First-principles data

[DFT-r2SCAN] W0.59Cu0.41 glass (remark: a learned potential made the glass; this method failed its lab check): total thermal conductivity k (600 K) = 10.5 W m-1 K-1
[DFT-r2SCAN] amorphous Cu64Y23Ti13 (remark: a learned potential made the glass; this method failed its lab check): total thermal conductivity k (100 K) = 1.98 W m-1 K-1, total thermal conductivity k (150 K) = 2.80 W m-1 K-1, total thermal conductivity k (200 K) = 3.59 W m-1 K-1, total thermal conductivity k (250 K) = 4.37 W m-1 K-1, total thermal conductivity k (400 K) = 6.68 W m-1 K-1, total thermal conductivity k (500 K) = 8.20 W m-1 K-1
[DFT-r2SCAN] Zr0.78Si0.22 glass (remark: a learned potential made the glass; this method failed its lab check): total thermal conductivity k (100 K) = 1.80 W m-1 K-1, total thermal conductivity k (150 K) = 2.54 W m-1 K-1, total thermal conductivity k (200 K) = 3.26 W m-1 K-1, total thermal conductivity k (250 K) = 3.96 W m-1 K-1, total thermal conductivity k (400 K) = 6.07 W m-1 K-1, total thermal conductivity k (500 K) = 7.50 W m-1 K-1
[DFT-r2SCAN] W0.77N0.18Si0.05 glass (remark: a learned potential made the glass; some cells are partly ordered; this method failed its lab check): total thermal conductivity k (100 K) = 1.89 W m-1 K-1, total thermal conductivity k (150 K) = 2.66 W m-1 K-1, total thermal conductivity k (200 K) = 3.40 W m-1 K-1, total thermal conductivity k (250 K) = 4.12 W m-1 K-1, total thermal conductivity k (400 K) = 6.26 W m-1 K-1, total thermal conductivity k (500 K) = 7.69 W m-1 K-1